Simulation summary

CdNaRbTe2 (I-4m2) / r2SCAN meta-GGA / me*: 0.19 m₀
Hf2PdSi2 (Immm) / r2SCAN meta-GGA / volume per atom: 16 Å³ per atom
Ge2NiYZn (F222) / HSE06 hybrid DFT / calculated band gap: 0.0 eV
Ti4Ru (I4/m), on the lattice of Zr4Ru / PET-MAD-S 1.6 (machine-learned potential) (remark: without LO-TO splitting) / top zone-centre optical mode: 213 cm^-1
orthorhombic S2Si, strained +3.6% in shear between [100] and [010] / DFT-LDA / calculated band gap: 2.5 eV
ordered Hf0.2Zr0.8Se2 (P-3m1), ε = +3% along [11-20], all other strain components zero / rVV10 / lowest zone-center optical phonon frequency (negative if imaginary): 12.53 cm^-1
Na3TeF (Pm-3m), -1.6% biaxial strain in the (001) plane / WC / calculated band gap: 2.2 eV
Ba2Rh2Si3Ge3 (C2), -2.25% uniaxial strain along [001] / rSCAN / mean density of states in a window of roughly ±0.2 eV centred on EF: 0.404 states/eV per atom
CsLi2As (R-3m) / PBEsol+D3(BJ) / stiffness matrix element C13: 1.39 GPa / stiffness matrix element C33: 46.29 GPa / stiffness matrix element C44: 7.92 GPa / Poisson's ratio (Voigt–Reuss–Hill average): 0.198
LuY4 (I4/m), on the lattice of LaY4 / r2SCAN meta-GGA / (ρλ)_c: 10.96 10⁻¹⁶ Ω m²
BIn2Ir2 (Immm) / MACE-MPA-0 (machine-learned potential) (remark: without LO-TO splitting) / top zone-centre optical mode: 522 cm^-1
Pb2SeS3 (Fmm2) / TPSS / formation energy per atom: -0.3 eV per atom
AlCr3 (Fm-3m) / PBEsol+DMFT / maximum PM-phase persistent d-shell moment: 1.522 μB / maximum equal-time d-shell moment: 2.584 μB / quasiparticle mass enhancement: 2.885
AuC2Li (P-6m2) / SOGGA / formation energy per atom: 0.4 eV per atom
AlGa2P3 (I-4m2) / r2SCAN meta-GGA / volume per atom: 20 Å³ per atom
InAlO3 (P21/m) / DFT-LDA / me*: 0.33 m₀
BiScSeTe2 (R-3m) / rVV10 / lowest zone-center optical phonon frequency (negative if imaginary): 16.19 cm^-1
HfO6Pb2Zr (P1) / DFT (PBEsol) / cell parameter a: 4.120 Å / b lattice parameter: 5.842 Å / cell parameter along the c axis: 5.915 Å / density: 9.100 g/cm³ / average nearest-neighbor distance: 2.114 Å / d_min(Zr–first shell): 1.998 Å
KTlInBr3 (Imm2) / DFT (PBEsol) / calculated band gap: 2.1 eV
BaMgAu2Si2 (P-3m1) / DFT (PBEsol) / stiffness matrix element C33: 97.47 GPa / stiffness matrix element C44: 35.04 GPa / isotropically averaged Drude plasma energy: 4.584 eV / in-plane Drude plasma frequency: 4.927 eV / orientation-averaged ρλ product: 15.26 10⁻¹⁶ Ω m² / in-plane ρλ product: 13.91 10⁻¹⁶ Ω m²
C2Mo2SiTi (P63/mmc) / HSE06 hybrid DFT / lowest zone-center optical phonon frequency (negative if imaginary): 92.17 cm^-1
CuNi (Pm-3m) / DFT (PBEsol) / volume per atom: 11 Å³ per atom
NbS2Te2W (P3m1) / r2SCAN+rVV10 / formation energy per atom: -0.7 eV per atom
Ag2AlInS2Se2 (P1) / MACE-MPA-0 (machine-learned potential) / lowest zone-center optical phonon frequency (negative if imaginary): 31.91 cm^-1